According to DFT (r2SCAN), La6Pt2N [P21/c] has a number of electrons in occupied 5d states per La atom of 2.0, a DOS-weighted average of E − E$_{F}$ over occupied La 5d states of -1.77 eV, a number of electrons in occupied 4f states per La atom of 0.2, a DOS-weighted average of E − E$_{F}$ over occupied La 4f states of -2.04 eV, a number of electrons in occupied 5d states per Pt atom of 8.8 and a DOS-weighted average of E − E$_{F}$ over occupied Pt 5d states of -3.56 eV. At the DFT (r2SCAN) level, Ruddlesden-Popper SrLa$_{2}$Al$_{2}$O$_{7}$ shows a number of electrons in occupied 5d states per La atom of 1.2, an occupied La 5d band center relative to the valence band maximum of -2.29 eV, a number of electrons in occupied 4f states per La atom of 0.2, an occupied La 4f band center relative to the valence band maximum of -1.51 eV, a number of electrons in occupied 3p states per Al atom of 0.7 and an occupied Al 3p band center relative to the valence band maximum of -3.71 eV. At the DFT (r2SCAN) level, spinel zinc gallate [Fd$\bar{3}$m] shows a number of electrons in occupied 2p states per O atom of 5.0 and an occupied O 2p band center relative to the valence band maximum of -2.38 eV. According to DFT (r2SCAN), cubic tricopper silicide [Pm$\bar{3}$n] has a number of electrons in occupied 3d states per Cu atom of 9.7, a DOS-weighted average of E − E$_{F}$ over occupied Cu 3d states of -3.95 eV, a number of electrons in occupied 3p states per Si atom of 3.5 and a DOS-weighted average of E − E$_{F}$ over occupied Si 3p states of -4.73 eV. According to DFT (r2SCAN), tetragonal HfNi$_{2}$ZnAl$_{4}$ [I4/mmm] has a number of electrons in occupied 3p states per Al atom of 2.4 and a DOS-weighted average of E − E$_{F}$ over occupied Al 3p states of -3.96 eV. According to r2SCAN+U+rVV10, monoclinic V$_{3}$OF$_{11}$ [Pc] has a number of electrons in occupied 3d states per V atom of 2.7, an occupied V 3d band center relative to the valence band maximum of -4.05 eV, a number of electrons in occupied 2p states per O atom of 4.5, an occupied O 2p band center relative to the valence band maximum of -3.25 eV, a number of electrons in occupied 2p states per F atom of 5.5 and an occupied F 2p band center relative to the valence band maximum of -3.72 eV. At the r2SCAN+rVV10 level, monoclinic C$_{14}$H$_{12}$BClN$_{2}$O$_{2}$ [C2/m] shows a number of electrons in occupied 2p states per C atom of 2.8, an occupied C 2p band center relative to the valence band maximum of -4.43 eV, a number of electrons in occupied 1s states per H atom of 0.7, an occupied H 1s band center relative to the valence band maximum of -5.59 eV, a number of electrons in occupied 2p states per B atom of 1.3 and an occupied B 2p band center relative to the valence band maximum of -3.99 eV. According to DFT (r2SCAN), BiSbO4 [P21/c] has a number of electrons in occupied 6s states per Bi atom of 1.8, an occupied Bi 6s band center relative to the valence band maximum of -8.24 eV, a number of electrons in occupied 6p states per Bi atom of 1.2, an occupied Bi 6p band center relative to the valence band maximum of -4.29 eV, a number of electrons in occupied 5s states per Sb atom of 0.7 and an occupied Sb 5s band center relative to the valence band maximum of -8.74 eV. At the r2SCAN+rVV10 level, trigonal RbHgUCl$_{6}$ [P$\bar{3}$1c] shows a number of electrons in occupied 4p states per Rb atom of 6.0, an occupied Rb 4p band center relative to the valence band maximum of -10.58 eV, a number of electrons in occupied 5d states per Hg atom of 10, an occupied Hg 5d band center relative to the valence band maximum of -4.22 eV, a number of electrons in occupied 6d states per U atom of 2.4 and a number of electrons in occupied 5f states per U atom of 2.7. According to DFT (r2SCAN), tetragonal Nb$_{6}$MoCr [I4/mmm] has a number of electrons in occupied 4d states per Nb atom of 4.2, a DOS-weighted average of E − E$_{F}$ over occupied Nb 4d states of -1.85 eV, a number of electrons in occupied 4d states per Mo atom of 5.3, a DOS-weighted average of E − E$_{F}$ over occupied Mo 4d states of -2.01 eV, a number of electrons in occupied 3d states per Cr atom of 5.0 and a DOS-weighted average of E − E$_{F}$ over occupied Cr 3d states of -1.72 eV. According to r2SCAN+rVV10, monoclinic YBi$_{3}$Se$_{6}$ [P2$_{1}$/m] has a number of electrons in occupied 4d states per Y atom of 1.7, a number of electrons in occupied 6s states per Bi atom of 2.0, an occupied Bi 6s band center relative to the valence band maximum of -10.50 eV, a number of electrons in occupied 6p states per Bi atom of 2.3, a number of electrons in occupied 4p states per Se atom of 4.6 and an occupied Se 4p band center relative to the valence band maximum of -2.45 eV. According to r2SCAN+rVV10, hexagonal La$_{3}$MgAlTe$_{7}$ [P6$_{3}$] has a number of electrons in occupied 5d states per La atom of 1.9, a number of electrons in occupied 4f states per La atom of 0.2, an occupied La 4f band center relative to the valence band maximum of -1.35 eV, a number of electrons in occupied 3p states per Al atom of 1.8, a number of electrons in occupied 5s states per Te atom of 1.7 and an occupied Te 5s band center relative to the valence band maximum of -10.54 eV. At the DFT (r2SCAN) level, tetragonal RuSb$_{2}$O$_{6}$ [P4$_{2}$/mnm] shows a number of electrons in occupied 2p states per O atom of 4.9 and a DOS-weighted average of E − E$_{F}$ over occupied O 2p states of -5.79 eV. According to r2SCAN+rVV10, rhombohedral Na$_{2}$LiLaBr$_{6}$ [R3] has a number of electrons in occupied 5d states per La atom of 1.6, a number of electrons in occupied 4f states per La atom of 0.2, an occupied La 4f band center relative to the valence band maximum of -0.54 eV, a number of electrons in occupied 4p states per Br atom of 5.6 and an occupied Br 4p band center relative to the valence band maximum of -0.93 eV. According to r2SCAN+rVV10, Ba2Ac2S5 [Cmce] has a number of electrons in occupied 5p states per Ba atom of 6.0, an occupied Ba 5p band center relative to the valence band maximum of -12.03 eV, a number of electrons in occupied 6d states per Ac atom of 1.8, a number of electrons in occupied 5f states per Ac atom of 0.5, an occupied Ac 5f band center relative to the valence band maximum of -2.30 eV and a number of electrons in occupied 3p states per S atom of 4.9. According to DFT (r2SCAN), trigonal Cs$_{2}$Ce(PO$_{4}$)$_{2}$ [P$\bar{3}$m1] has a number of electrons in occupied 5p states per Cs atom of 6.0, an occupied Cs 5p band center relative to the valence band maximum of -6.21 eV, a number of electrons in occupied 5d states per Ce atom of 1.4, an occupied Ce 5d band center relative to the valence band maximum of -3.65 eV, a number of electrons in occupied 4f states per Ce atom of 0.9 and an occupied Ce 4f band center relative to the valence band maximum of -1.70 eV. At the r2SCAN+rVV10 level, orthorhombic Sr$_{6}$RhPt [Amm2] shows a number of electrons in occupied 4d states per Rh atom of 9.1, a DOS-weighted average of E − E$_{F}$ over occupied Rh 4d states of -1.56 eV, a number of electrons in occupied 5d states per Pt atom of 9.6 and a DOS-weighted average of E − E$_{F}$ over occupied Pt 5d states of -2.87 eV. At the DFT (r2SCAN) level, monoclinic La$_{6}$Ti$_{2}$O$_{5}$S$_{8}$ [P2$_{1}$/m] shows a number of electrons in occupied 5d states per La atom of 1.5, an occupied La 5d band center relative to the valence band maximum of -3.10 eV, a number of electrons in occupied 4f states per La atom of 0.2, an occupied La 4f band center relative to the valence band maximum of -1.67 eV, a number of electrons in occupied 3d states per Ti atom of 2.1 and an occupied Ti 3d band center relative to the valence band maximum of -3.93 eV. At the DFT (r2SCAN) level, orthorhombic HfAuSi [Cmcm] shows a number of electrons in occupied 5d states per Hf atom of 3.3, a DOS-weighted average of E − E$_{F}$ over occupied Hf 5d states of -3.20 eV, a number of electrons in occupied 5d states per Au atom of 9.6, a DOS-weighted average of E − E$_{F}$ over occupied Au 5d states of -5.36 eV, a number of electrons in occupied 3p states per Si atom of 2.9 and a DOS-weighted average of E − E$_{F}$ over occupied Si 3p states of -4.90 eV. According to r2SCAN+rVV10, tetragonal CsRb$_{2}$CuO$_{2}$ [I4/mmm] has a number of electrons in occupied 5p states per Cs atom of 5.9, an occupied Cs 5p band center relative to the valence band maximum of -10.27 eV, a number of electrons in occupied 4p states per Rb atom of 5.9, an occupied Rb 4p band center relative to the valence band maximum of -11.41 eV, a number of electrons in occupied 3d states per Cu atom of 9.5 and an occupied Cu 3d band center relative to the valence band maximum of -1.87 eV. According to r2SCAN+rVV10, monoclinic Rb$_{3}$Np$_{2}$PuSe$_{6}$ [C2/m] has a number of electrons in occupied 5f states per Pu atom of 5.3, an occupied Pu 5f band center relative to the valence band maximum of -0.85 eV, a number of electrons in occupied 4p states per Se atom of 4.7 and an occupied Se 4p band center relative to the valence band maximum of -2.67 eV. According to DFT (r2SCAN), tetragonal SrMgIn$_{2}$Ga [I$\bar{4}$m2] has a number of electrons in occupied 5s states per In atom of 1.2, a DOS-weighted average of E − E$_{F}$ over occupied In 5s states of -6.01 eV, a number of electrons in occupied 5p states per In atom of 2.8, a DOS-weighted average of E − E$_{F}$ over occupied In 5p states of -2.40 eV, a number of electrons in occupied 4s states per Ga atom of 1.2 and a DOS-weighted average of E − E$_{F}$ over occupied Ga 4s states of -6.46 eV. At the r2SCAN+rVV10 level, LiNb2OTe4Cl10 [P1] shows a number of electrons in occupied 4d states per Nb atom of 2.9, a DOS-weighted average of E − E$_{F}$ over occupied Nb 4d states of -5.48 eV, a number of electrons in occupied 2p states per O atom of 4.7, a DOS-weighted average of E − E$_{F}$ over occupied O 2p states of -5.84 eV, a number of electrons in occupied 5s states per Te atom of 1.9 and a DOS-weighted average of E − E$_{F}$ over occupied Te 5s states of -11.59 eV. At the DFT (r2SCAN) level, tetragonal VGaAl$_{2}$ [I4/mmm] shows a number of electrons in occupied 3d states per V atom of 4.2, a DOS-weighted average of E − E$_{F}$ over occupied V 3d states of -1.57 eV, a number of electrons in occupied 4s states per Ga atom of 1.1, a DOS-weighted average of E − E$_{F}$ over occupied Ga 4s states of -6.64 eV, a number of electrons in occupied 4p states per Ga atom of 2.2 and a DOS-weighted average of E − E$_{F}$ over occupied Ga 4p states of -4.32 eV.